Np2AsON in P3m1; hybrid DFT (HSE06); calculated band gap: 1.03 eV
SrAg2GeS4 in Pmn21; hybrid DFT (HSE06); calculated band gap: 2.33 eV [expt.: SrAg2GeS4 (tetragonal): band gap 1.73 eV]
C16H12ClFN2 in P-1; r2SCAN+rVV10; calculated band gap: 1.86 eV
Zn3MnS4 in Pmn21; hybrid DFT (HSE06); calculated band gap: 3.41 eV
FeSbO2F2 in C2/c; hybrid DFT (HSE06); calculated band gap: 2.33 eV
Li3HfV2S6 in C2/m; DFT (r2SCAN); calculated band gap: 0.42 eV
HfTi2Ru in P4/mmm; DFT (r2SCAN); calculated band gap: 0.00 eV
Dy2W3O12 in C2/c; hybrid DFT (HSE06) (remark: 4f levels left out); calculated band gap: 5.25 eV
RhGeS in P21; hybrid DFT (HSE06); calculated band gap: 0.98 eV
MgMn5Cl12 in C2/m; hybrid DFT (HSE06); calculated band gap: 4.63 eV
Fe8Si in I4/mmm; DFT (r2SCAN); calculated band gap: 0.00 eV
Mg15Sb in P-6m2; DFT (r2SCAN); calculated band gap: 0.00 eV
K3MoO3(PO4) in C2/m; hybrid DFT (HSE06); calculated band gap: 4.90 eV
KBiPo2 in R-3m; hybrid DFT (HSE06); calculated band gap: 0.92 eV
C10H18AuClCuN4O4 in C2221; r2SCAN+rVV10; calculated band gap: 1.81 eV
In3ZrS6 in P21/m; hybrid DFT (HSE06); calculated band gap: 0.00 eV
Li2U4W4O25 in C2/c; hybrid DFT (HSE06); calculated band gap: 3.88 eV
CsTlGeI4 in I4mm; r2SCAN+rVV10; calculated band gap: 0.93 eV
NaAuScTe3 in Cmcm; hybrid DFT (HSE06); calculated band gap: 0.00 eV
Dy2Co(SO4)2(TeO3)2 in P-1; hybrid DFT (HSE06) (remark: 4f levels left out); calculated band gap: 4.74 eV
WMnPt6 in P4/mmm; DFT (r2SCAN); calculated band gap: 0.00 eV
ordered Mg3In0.5Ga0.5 in C2/m; DFT (r2SCAN); calculated band gap: 0.00 eV
RuC3O3Br2 in C2/m; hybrid DFT (HSE06); calculated band gap: 3.47 eV
Sn3PS4Cl3 in R3; hybrid DFT (HSE06); calculated band gap: 3.11 eV